First-principles data

Eu4PdGe12 (I4/mmm)
functional: PBE+U
largest local magnetic moment (spin contribution): 6.700 μ_B

trigonal Zn2CdO3 (P3m1, no. 156)
functional: r2SCAN meta-GGA
theoretical bandgap: 0.4 eV

cubic GaN (Fm-3m, no. 225), lattice parameters set to AlN values
functional: PBEsol+SOC
theoretical bandgap: 1.5 eV
experimental value: unstrained GaN (wurtzite, P63mc): band gap 3.4 eV (at Γ)

tetragonal Co4Fe (I4/mmm, no. 139), ε_[100] = -2%, uniaxial
functional: MEAM (force field)
E(ε) − E(0): 3.359 meV atom⁻¹
uniaxial stress (+ tensile, − compressive): -4.710 GPa

WPBr, nanosheet
functional: DFT (PBE)
remark: without LO-TO splitting
highest phonon wavenumber at q = 0 (without LO–TO splitting): 313 cm⁻¹

BaSrHf2O6 (Pmm2)
functional: DFT (PBE)
remark: doubtful
formation energy: -3.3 eV per atom

monoclinic Hg2Cd3S2Te3 (Cm, no. 8), (001) in-plane biaxial strain of +3%
functional: DFT-LDA
maximum distance from Hg to its first-shell neighbors: 2.807 Å
strain along the (001) plane normal: -4.290 %

monoclinic MnBr2 (C2/m, no. 12), (001) plane strained biaxially by +1.6%, remaining dimensions unchanged
functional: rVV10
largest local magnetic moment (spin contribution): 4.400 μ_B
E(ε) − E(0): 3.077 meV atom⁻¹
mean in-plane normal stress in the tension-positive convention: 1.116 GPa
experimental value: unstrained MnBr2 (CdI2 type, P-3m1): ordered moment 5 μB (for Mn)

WSn2NbS8 (P3m1)
functional: PET-MAD-S 1.6 (machine-learned potential)
remark: doubtful: it includes the strain energy of another functional's geometry
formation energy: -0.6 eV per atom

monoclinic Ni3RuGe2Si2 (Pm, no. 6)
functional: DFT (PBEsol)
density of electronic states g(E) within roughly 0.2 eV on either side of the Fermi level: 0.254 states/eV per atom

monoclinic AlGa2N3 (Cc, no. 9)
functional: DFT (PBEsol)
mean atomic volume: 11 Å³ per atom

rhombohedral BiLi3Te3 (R3c, no. 161)
functional: LAK
mean atomic volume: 31 Å³ per atom

zincblende TaC, shear strain of +6.75% between the [001] and [110] directions
functional: PET-MAD-S 1.6 (machine-learned potential)
lowest zone-center optical phonon frequency (negative if imaginary): 627.8 cm⁻¹

Pb2GeSe3 (P-3m1), +1.2% shear strain between [0001] and [1-100]
functional: DFT-LDA
E(ε) − E(0): 0.656 meV atom⁻¹
shearing stress (τ): 0.700 GPa

trigonal ZnBeSe2 (P3m1, no. 156)
functional: GW (G0W0@PBE)
theoretical minimum direct band gap: 3.523 eV

GeSe, nanosheet, uniaxial strain of -1.6% in the sheet plane, transverse to the shortest primitive vector
functional: PET-OMAD-S (machine-learned potential)
E(ε) − E(0): 1.451 meV atom⁻¹
in-plane uniaxial stress (+ tensile, − compressive): -0.534 N/m